Calculated properties

We ran r2SCAN+rVV10 on Bi4La4O3S8F [I-42m, tetragonal] and found that its nearest neighbours (La–O) is 2.35 Å, its nearest neighbours (La–F) is 2.49 Å and its nearest neighbours (Bi–S) is 2.55 Å.
We ran r2SCAN on Ta12BaS16 [Cm, monoclinic] and found that its nearest neighbours (Ta–S) is 2.45 Å and its nearest neighbours (Ba–S) is 3.13 Å.